Calculated properties

Formula; Symmetry; Case; Theory; Result
Cu2Zn3Br8; No. 81; point defect Li_Zn; r2SCAN+rVV10, against HSE06's band edges; "acceptor CTL w.r.t. VBM 0.95 eV; deepest defect level measured from the nearest band edge 0.95 eV"
ordered Ga0.2Al0.8As0.5P0.5; No. 1; point defect Si_P; r2SCAN, against HSE06's band edges; "acceptor CTL w.r.t. VBM 0.23 eV; deepest defect level measured from the nearest band edge 0.23 eV; acceptor-related emission peak energy 2.03 eV; classical capture barrier 9.17 eV"
Sr2PI; No. 166; point defect Rb_Sr; r2SCAN, against HSE06's band edges; "acceptor CTL w.r.t. VBM 0.77 eV; deepest defect level measured from the nearest band edge 0.77 eV; acceptor-related emission peak energy 1.26 eV; classical capture barrier 1.28 eV"
Zn15GeSe16; I-43m; interstitial H; r2SCAN, against HSE06's band edges; "acceptor CTL w.r.t. VBM 0.95 eV; deepest defect level measured from the nearest band edge 0.59 eV; formation energy of H_i⁺ at the VBM 1.03 eV"
Cs2MnAl(CN)6; Fm-3m; interstitial H; r2SCAN+rVV10, against HSE06's band edges; "acceptor CTL w.r.t. VBM 1.89 eV; deepest defect level measured from the nearest band edge 1.89 eV; formation energy of H_i⁺ at the VBM 0.98 eV"
Cs3Ag3Sb2; No. 166; point defect Pd_Ag; r2SCAN+rVV10, against HSE06's band edges; "acceptor CTL w.r.t. VBM 0.95 eV; deepest defect level measured from the nearest band edge 0.83 eV; acceptor-related emission peak energy 0.53 eV; classical capture barrier 0.24 eV"
Na2HfGeO5; No. 36; point defect V_Na; r2SCAN+rVV10, against HSE06's band edges; "acceptor CTL w.r.t. VBM 1.29 eV; deepest defect level measured from the nearest band edge 1.29 eV"
LiBeB5As; No. 12; point defect Ge_As; r2SCAN+rVV10, against HSE06's band edges; "acceptor CTL w.r.t. VBM 0.43 eV; deepest defect level measured from the nearest band edge 0.43 eV; acceptor-related emission peak energy 2.41 eV; classical capture barrier 7.84 eV"